r2SCAN+U gives Mn1 S2 Zn1 (space group P3m1) an enthalpy of formation of -1.03 eV/atom. r²SCAN predicts that Al3 Ir1 Zr2 (space group P6$_3$/mmc) has an enthalpy of formation of -0.84 eV/atom. r2SCAN+rVV10 gives AgHg2GaSe4 (space group I-42m) an enthalpy of formation of -0.37 eV/atom. r²SCAN predicts that Ge1 Mn2 (space group P6$_3$/mmc) has an enthalpy of formation of -0.14 eV/atom. r²SCAN predicts that Ba2YbTaO6 (space group Fm-3m) has an enthalpy of formation of -3.38 eV/atom. r2SCAN+U predicts that Fe5 O16 P4 (space group P$\bar{1}$) has an enthalpy of formation of -2.17 eV/atom. r²SCAN predicts that barite (BaSO$_4$) has an enthalpy of formation of -2.45 eV/atom. As measured, it has a formation enthalpy of -1473.2 kJ/mol (298 K). r²SCAN predicts that Ba2MnO4 (space group Pnma) has an enthalpy of formation of -2.61 eV/atom. r2SCAN+rVV10 gives Al1 K1 Te2 (space group I4/mcm) an enthalpy of formation of -0.95 eV/atom. r²SCAN gives Mo3 Ta2 (space group I4/mmm) an enthalpy of formation of -0.20 eV/atom. r²SCAN gives YAl2Si2 (space group P-3m1) an enthalpy of formation of -0.41 eV/atom. r²SCAN predicts that ThNi2P2 (space group P4/nmm) has an enthalpy of formation of -1.07 eV/atom. r²SCAN gives LiNbO2 (space group P63/mmc) an enthalpy of formation of -2.61 eV/atom. r2SCAN+rVV10 predicts that Ba1 Mg2 Se3 (space group Immm) has an enthalpy of formation of -1.75 eV/atom. r²SCAN gives Ga9 Ru5 Sm2 (space group I4/mmm) an enthalpy of formation of -0.56 eV/atom. r2SCANh gives Rb2PbS2 (space group P21/c) an enthalpy of formation of -1.06 eV/atom. r²SCAN gives BaZn (space group Pm-3m) an enthalpy of formation of -0.16 eV/atom. r2SCAN+rVV10 predicts that Ca1 Li2 O4 Si1 (space group I$\bar{4}$2m) has an enthalpy of formation of -2.95 eV/atom. r²SCAN predicts that La12Co6Al (space group Im-3) has an enthalpy of formation of -0.04 eV/atom. r²SCAN gives YMoFe11 (space group Imm2) an enthalpy of formation of 0.05 eV/atom. r²SCAN gives C15 Au$_2$Bi an enthalpy of formation of 0.02 eV/atom. HSE predicts that Gd1 O4 V2 (space group Pnma) has an enthalpy of formation of -2.95 eV/atom. r²SCAN gives Ti1 V2 (space group P$\bar{3}$m1) an enthalpy of formation of 0.01 eV/atom. r²SCAN predicts that Ca4 Se5 Y1 (space group R$\bar{3}$m) has an enthalpy of formation of -2.25 eV/atom. HSE gives Ag1 Cu1 In2 S4 (space group I$\bar{4}$2m) an enthalpy of formation of -0.59 eV/atom. r²SCAN predicts that NiTiTeO6 (space group P42nm) has an enthalpy of formation of -1.88 eV/atom. r²SCAN predicts that Fe2 Hf3 Si3 (space group Cmcm) has an enthalpy of formation of -0.70 eV/atom. r2SCAN+U gives calcite-type FeBO$_3$ an enthalpy of formation of -2.19 eV/atom. r²SCAN gives orthorhombic CoTe2 (space group Pnnm) an enthalpy of formation of -0.17 eV/atom. In experiments on it, the formation enthalpy is -19.5 kcal/mol (measured at 603-723 K, corrected to 298 K with estimated heat capacity change, emf cell). r2SCAN+rVV10 gives Mg3 Se2 Te1 (space group Cc) an enthalpy of formation of -1.30 eV/atom. r²SCAN predicts that Al8 O14 Si1 (space group Pmc2$_1$) has an enthalpy of formation of -3.17 eV/atom. r²SCAN predicts that B4 Ca2 Co1 Ru3 (space group P$\bar{4}$m2) has an enthalpy of formation of -0.38 eV/atom.